Simulation summary

According to band alignment in G0W0 (on r2SCAN's bands), a (01-12) slab of ZnPbF6 in R-3, #148 has a G₀W₀ ionisation potential (IP) of 12.41 eV and an E_vac − E_CBM (G0W0, most stable face) of 7.25 eV. According to band alignment in G0W0 (on r2SCAN's bands), the (0001) surface of Na2PbCl6 in P-31m has a G₀W₀ ionisation potential (IP) of 10.06 eV and an E_vac − E_CBM (G0W0, most stable face) of 6.60 eV. At the band alignment in G0W0 (on r2SCAN's bands) level, a (010) slab of TiZnN2 in Pmc21, #26 shows a G₀W₀ ionisation potential (IP) of 6.64 eV and an E_vac − E_CBM (G0W0, most stable face) of 3.17 eV. At the band alignment in G0W0 (on r2SCAN's bands) level, a (100) slab of ZrPbSi2O8 in Pmma, #51 shows a G₀W₀ ionisation potential (IP) of 9.49 eV and an E_vac − E_CBM (G0W0, most stable face) of 6.02 eV. At the band alignment in G0W0 (on r2SCAN's bands) level, a (001) slab of SnInF7 in P21, #4 shows a G₀W₀ ionisation potential (IP) of 13.97 eV and an E_vac − E_CBM (G0W0, most stable face) of 6.38 eV. At the band alignment in G0W0 (on r2SCAN's bands) level, a (010) slab of HgAgSeBr in Pmma, #51 shows a G₀W₀ ionisation potential (IP) of 6.76 eV and an E_vac − E_CBM (G0W0, most stable face) of 4.64 eV. At the band alignment in G0W0 (on r2SCAN's bands) level, a (010) slab of MoO3 in Ama2, #40 shows a G₀W₀ ionisation potential (IP) of 9.45 eV and an E_vac − E_CBM (G0W0, most stable face) of 6.43 eV. In experiments on MoO3 (Pnma), the ionisation energy is 9.5 eV and the electron affinity is 6.4 eV. According to band alignment in G0W0 (on r2SCAN's bands), a (0001) slab of alpha-MgCl2 in R-3m, #166 has a G₀W₀ ionisation potential (IP) of 10.31 eV and an E_vac − E_CBM (G0W0, most stable face) of 1.57 eV. At the band alignment in G0W0 (on r2SCAN's bands) level, a (0001) slab of GaTlF6 in R-3, #148 shows a G₀W₀ ionisation potential (IP) of 12.17 eV and a depth of the G0W0 quasiparticle conduction band edge below the vacuum level of 6.01 eV. According to band alignment in G0W0 (on r2SCAN's bands), the (10-11) surface of Ga2UO6 in P-31m has a G₀W₀ ionisation potential (IP) of 9.15 eV and a depth of the G0W0 quasiparticle conduction band edge below the vacuum level of 5.18 eV. According to band alignment in G0W0 (on r2SCAN's bands), a (10-11) slab of TiPbGeO6 in P312, #149 has a G₀W₀ ionisation potential (IP) of 8.73 eV and an E_vac − E_CBM (G0W0, most stable face) of 6.17 eV. According to band alignment in G0W0 (on r2SCAN's bands), a (010) slab of Bi2O2S in Pnnm, #58 has a G₀W₀ ionisation potential (IP) of 6.24 eV and an E_vac − E_CBM (G0W0, most stable face) of 4.62 eV.